Relaxed structures from a DFT study of AsH3 adsorbed on hydroxylated wurtzite ZnO(0001), with 5.6 bridging OH per nm²

They can include metastable forms and reference structures, such as a clean host or a free molecule. Learned potentials proposed many of the starting structures, and made any amorphous part.

A slab (AsH15O54Zn48), relaxed in r2SCAN+rVV10 with the first 54 atoms held:
118
Lattice="11.174 0 0 -5.587 9.677 0 0 0 29" pbc="T T F"
H 0.863 1.576 5
H 6.45 1.576 5
H 0.863 4.802 5
H 6.45 4.801 5
H 0.863 8.027 5
H 6.45 8.027 5
O 0.86 1.577 5.964
O 6.447 1.577 5.964
O 3.672 3.197 5.997
O 9.259 3.197 5.997
O 0.86 4.803 5.964
O 6.447 4.803 5.964
O -1.915 6.423 5.997
O 3.672 6.423 5.997
O 0.86 8.028 5.964
O 6.447 8.029 5.964
O -1.915 9.648 5.997
O 3.672 9.649 5.997
Zn 4.475 1.585 6.592
Zn 10.062 1.585 6.592
Zn 1.898 3.19 6.626
Zn 7.486 3.19 6.626
Zn -1.112 4.81 6.592
Zn 4.475 4.81 6.592
Zn -3.688 6.416 6.626
Zn 1.899 6.416 6.626
Zn -1.112 8.036 6.592
Zn 4.475 8.036 6.592
Zn -3.688 9.642 6.626
Zn 1.898 9.642 6.626
O 4.606 1.587 8.586
O 10.193 1.587 8.586
O 1.752 3.179 8.559
O 7.339 3.179 8.559
O -0.981 4.812 8.586
O 4.606 4.812 8.586
O 1.752 6.405 8.559
O 7.339 6.405 8.559
O -0.981 8.038 8.586
O 4.606 8.038 8.586
O -3.836 9.63 8.559
O 1.752 9.63 8.559
Zn 3.638 3.2 9.166
Zn 9.225 3.2 9.166
Zn -1.949 6.425 9.166
Zn 3.638 6.425 9.166
Zn -1.949 9.651 9.166
Zn 3.638 9.651 9.166
Zn 0.864 1.565 9.272
Zn 6.451 1.565 9.272
Zn 0.864 4.791 9.272
Zn 6.451 4.79 9.272
Zn 0.864 8.016 9.272
Zn 6.451 8.016 9.272
O 3.583 3.192 11.127
O 9.17 3.189 11.128
O -2.006 6.418 11.127
O 3.581 6.415 11.127
O -2.007 9.645 11.128
O 3.584 9.646 11.128
O 0.889 1.577 11.228
O 6.471 1.575 11.231
O 0.886 4.805 11.228
O 6.473 4.799 11.231
O 0.887 8.029 11.231
O 6.472 8.022 11.228
Zn 4.555 1.58 11.682
Zn 10.148 1.58 11.683
Zn -1.031 4.805 11.674
Zn 4.556 4.804 11.679
Zn -1.031 8.031 11.674
Zn 4.555 8.03 11.673
Zn 1.781 3.192 11.954
Zn 7.368 3.187 11.956
Zn 1.78 6.415 11.957
Zn 7.367 6.412 11.958
Zn -3.812 9.638 11.953
Zn 1.782 9.641 11.956
O 4.532 1.574 13.611
O 10.141 1.576 13.611
O -1.056 4.804 13.599
O 4.532 4.797 13.606
O -1.057 8.029 13.602
O 4.53 8.023 13.599
O 1.796 3.207 13.956
O 7.39 3.186 13.963
O 1.794 6.424 13.966
O 7.383 6.41 13.967
O -3.803 9.631 13.957
O 1.805 9.647 13.964
Zn 3.709 3.187 14.321
Zn 9.306 3.188 14.307
Zn -1.875 6.415 14.309
Zn 3.712 6.412 14.306
Zn -1.881 9.638 14.296
Zn 3.724 9.641 14.305
Zn 0.696 1.592 14.576
Zn 6.268 1.577 14.565
Zn 0.673 4.811 14.562
Zn 6.263 4.798 14.566
Zn 0.676 8.036 14.562
Zn 6.257 8.021 14.563
O -0.316 3.2 15.701
O 5.288 3.191 15.699
O -0.317 6.417 15.698
O 5.273 6.414 15.699
O -0.302 9.635 15.701
O 5.269 9.622 15.719
H -0.451 6.4 16.649
H -0.457 3.196 16.651
H 5.169 3.191 16.652
H 5.143 6.416 16.651
H -0.381 9.583 16.657
H 5.075 9.563 16.659
As 2.426 1.209 17.099
H -3.086 9.392 17.348
H 3.555 1.495 18.081
H 1.366 1.399 18.172

A slab (AsH15O54Zn48), relaxed in r2SCAN+rVV10 with the first 54 atoms held:
118
Lattice="11.174 0 0 -5.587 9.677 0 0 0 29" pbc="T T F"
H 0.863 1.576 5
H 6.45 1.576 5
H 0.863 4.802 5
H 6.45 4.801 5
H 0.863 8.027 5
H 6.45 8.027 5
O 0.86 1.577 5.964
O 6.447 1.577 5.964
O 3.672 3.197 5.997
O 9.259 3.197 5.997
O 0.86 4.803 5.964
O 6.447 4.803 5.964
O -1.915 6.423 5.997
O 3.672 6.423 5.997
O 0.86 8.028 5.964
O 6.447 8.029 5.964
O -1.915 9.648 5.997
O 3.672 9.649 5.997
Zn 4.475 1.585 6.592
Zn 10.062 1.585 6.592
Zn 1.898 3.19 6.626
Zn 7.486 3.19 6.626
Zn -1.112 4.81 6.592
Zn 4.475 4.81 6.592
Zn -3.688 6.416 6.626
Zn 1.899 6.416 6.626
Zn -1.112 8.036 6.592
Zn 4.475 8.036 6.592
Zn -3.688 9.642 6.626
Zn 1.898 9.642 6.626
O 4.606 1.587 8.586
O 10.193 1.587 8.586
O 1.752 3.179 8.559
O 7.339 3.179 8.559
O -0.981 4.812 8.586
O 4.606 4.812 8.586
O 1.752 6.405 8.559
O 7.339 6.405 8.559
O -0.981 8.038 8.586
O 4.606 8.038 8.586
O -3.836 9.63 8.559
O 1.752 9.63 8.559
Zn 3.638 3.2 9.166
Zn 9.225 3.2 9.166
Zn -1.949 6.425 9.166
Zn 3.638 6.425 9.166
Zn -1.949 9.651 9.166
Zn 3.638 9.651 9.166
Zn 0.864 1.565 9.272
Zn 6.451 1.565 9.272
Zn 0.864 4.791 9.272
Zn 6.451 4.79 9.272
Zn 0.864 8.016 9.272
Zn 6.451 8.016 9.272
O 3.599 3.169 11.143
O 9.159 3.211 11.127
O -1.988 6.444 11.143
O 3.571 6.403 11.127
O -1.998 9.646 11.146
O 3.613 9.645 11.11
O 0.879 1.605 11.215
O 6.461 1.586 11.227
O 0.892 4.8 11.234
O 6.479 4.803 11.234
O 0.873 8.015 11.227
O 6.466 7.997 11.216
Zn 4.566 1.569 11.747
Zn 10.139 1.599 11.665
Zn -1.026 4.816 11.678
Zn 4.561 4.799 11.678
Zn -1.022 8.045 11.747
Zn 4.552 8.015 11.665
Zn -3.847 9.639 11.873
Zn 1.793 9.639 11.888
Zn 1.795 3.196 11.968
Zn 7.362 3.186 11.97
Zn 1.774 6.417 11.971
Zn 7.382 6.407 11.968
O 10.114 1.614 13.587
O -1.046 4.83 13.605
O 4.541 4.787 13.604
O 4.527 8.001 13.586
O 4.566 1.512 13.707
O -1.024 8.104 13.706
O -3.914 9.642 13.849
O 1.864 9.64 13.834
O 1.826 3.187 13.979
O 7.377 3.18 13.983
O 1.789 6.426 13.984
O 7.412 6.418 13.979
Zn -2.033 9.647 14.24
Zn 9.296 3.219 14.302
Zn 3.709 6.397 14.303
Zn 3.744 9.646 14.256
Zn 3.745 3.175 14.35
Zn -1.844 6.441 14.351
Zn 0.659 1.597 14.543
Zn 6.246 8.012 14.543
Zn 6.346 1.516 14.615
Zn 0.68 4.812 14.582
Zn 6.266 4.797 14.582
Zn 0.755 8.092 14.618
O -0.305 3.203 15.691
O 5.272 3.22 15.733
O -0.317 6.404 15.733
O 5.279 6.417 15.692
O 5.28 9.648 15.676
O 0.387 9.648 15.99
H -0.427 3.204 16.644
H 5.158 6.424 16.645
H 5.121 9.65 16.624
H 5.133 3.272 16.682
H -0.455 6.366 16.683
H 0.981 9.648 16.747
As -2.203 9.664 16.849
H 2.053 0.001 17.6
H 3.988 1.11 17.644
H -1.614 8.542 17.658

A slab (AsH15O54Zn48), relaxed in r2SCAN+rVV10 with the first 54 atoms held:
118
Lattice="11.174 0 0 -5.587 9.677 0 0 0 29" pbc="T T F"
H 0.863 1.576 5
H 6.45 1.576 5
H 0.863 4.802 5
H 6.45 4.801 5
H 0.863 8.027 5
H 6.45 8.027 5
O 0.86 1.577 5.964
O 6.447 1.577 5.964
O 3.672 3.197 5.997
O 9.259 3.197 5.997
O 0.86 4.803 5.964
O 6.447 4.803 5.964
O -1.915 6.423 5.997
O 3.672 6.423 5.997
O 0.86 8.028 5.964
O 6.447 8.029 5.964
O -1.915 9.648 5.997
O 3.672 9.649 5.997
Zn 4.475 1.585 6.592
Zn 10.062 1.585 6.592
Zn 1.898 3.19 6.626
Zn 7.486 3.19 6.626
Zn -1.112 4.81 6.592
Zn 4.475 4.81 6.592
Zn -3.688 6.416 6.626
Zn 1.899 6.416 6.626
Zn -1.112 8.036 6.592
Zn 4.475 8.036 6.592
Zn -3.688 9.642 6.626
Zn 1.898 9.642 6.626
O 4.606 1.587 8.586
O 10.193 1.587 8.586
O 1.752 3.179 8.559
O 7.339 3.179 8.559
O -0.981 4.812 8.586
O 4.606 4.812 8.586
O 1.752 6.405 8.559
O 7.339 6.405 8.559
O -0.981 8.038 8.586
O 4.606 8.038 8.586
O -3.836 9.63 8.559
O 1.752 9.63 8.559
Zn 3.638 3.2 9.166
Zn 9.225 3.2 9.166
Zn -1.949 6.425 9.166
Zn 3.638 6.425 9.166
Zn -1.949 9.651 9.166
Zn 3.638 9.651 9.166
Zn 0.864 1.565 9.272
Zn 6.451 1.565 9.272
Zn 0.864 4.791 9.272
Zn 6.451 4.79 9.272
Zn 0.864 8.016 9.272
Zn 6.451 8.016 9.272
O 3.581 3.194 11.128
O 9.171 3.195 11.125
O -2.006 6.421 11.127
O 3.582 6.42 11.127
O -2.004 9.645 11.127
O 3.58 9.645 11.127
O 0.889 1.574 11.231
O 6.473 1.575 11.23
O 0.889 4.802 11.23
O 6.472 4.802 11.229
O 0.888 8.027 11.231
O 6.474 8.025 11.23
Zn 4.555 1.582 11.678
Zn 10.144 1.581 11.671
Zn -1.029 4.808 11.673
Zn 4.556 4.807 11.679
Zn -1.03 8.033 11.677
Zn 4.556 8.033 11.677
Zn 1.779 3.189 11.96
Zn 7.368 3.188 11.952
Zn 1.781 6.415 11.959
Zn 7.367 6.413 11.958
Zn -3.805 9.637 11.956
Zn 1.779 9.64 11.959
O 4.53 1.581 13.604
O 10.121 1.582 13.597
O -1.05 4.811 13.598
O 4.531 4.808 13.606
O -1.052 8.034 13.604
O 4.533 8.036 13.604
O 1.792 3.19 13.97
O 7.39 3.191 13.954
O 1.798 6.418 13.968
O 7.384 6.413 13.967
O -3.788 9.634 13.965
O 1.796 9.644 13.969
Zn 3.716 3.195 14.311
Zn 9.303 3.197 14.3
Zn -1.873 6.42 14.306
Zn 3.715 6.423 14.311
Zn -1.871 9.644 14.314
Zn 3.713 9.648 14.309
Zn 0.672 1.57 14.552
Zn 6.264 1.583 14.565
Zn 0.673 4.809 14.567
Zn 6.266 4.802 14.568
Zn 0.675 8.031 14.57
Zn 6.261 8.026 14.569
O -0.326 3.203 15.706
O 5.308 3.198 15.687
O -0.309 6.42 15.698
O 5.275 6.427 15.699
O -0.315 9.647 15.701
O 5.277 9.655 15.696
H 2.497 1.51 16.434
H 10.735 0.015 16.647
H -0.514 3.221 16.648
H 5.155 3.183 16.635
H -0.44 6.419 16.65
H 5.146 6.441 16.651
H -0.449 9.662 16.653
H 2.597 3.625 16.974
As 2.158 2.345 17.662
H 3.55 2.122 18.244
